Au₂CdO₄ in #88; r2SCAN; enthalpy of formation: -0.59 eV atom⁻¹
Cu₃KSi₅Sr₃ in #156; r²SCAN+rVV10; enthalpy of formation: -0.24 eV atom⁻¹
MnAlTi5TaO16 in Cmm2; r²SCAN+U; enthalpy of formation: -3.10 eV atom⁻¹
Gd2Co7-type Co₇La₂; r2SCAN; enthalpy of formation: 0.06 eV atom⁻¹
Ca2NiF6 in P-3; r²SCAN+U+rVV10; enthalpy of formation: -3.58 eV atom⁻¹
Cd₂GeLi₄O₈Sn in #6; r2SCAN; enthalpy of formation: -1.85 eV atom⁻¹
Ba₂GeNi₂P in #36; r2SCAN; enthalpy of formation: -0.78 eV atom⁻¹
MgInO(PO4) in Pnma; r²SCAN+rVV10; enthalpy of formation: -2.51 eV atom⁻¹
Ge₄S₆Si in #9; r²SCAN+rVV10; enthalpy of formation: -0.30 eV atom⁻¹
AsO₃Tl in #148; r²SCAN+rVV10; enthalpy of formation: -1.29 eV atom⁻¹
AlCl₉Tl₂ in #20; r2SCAN; enthalpy of formation: -1.15 eV atom⁻¹
GeNNi₃ in #63; PBEsol; enthalpy of formation: -0.05 eV atom⁻¹